r²SCAN gives a Zn atom (bonded to 4 O at 1.99 to 2.11 Å) in low-density a-InGaZnO4 model with ρ = 5.53 g·cm⁻³ (quenched, defect-free, sample ID 3) (remark: such values missed their lab check; a learned potential made the glass) a ⁶⁷Zn NQCC (C_Q) of -11.6 MHz and an asymmetry η_Q of the quadrupole coupling tensor of 0.87.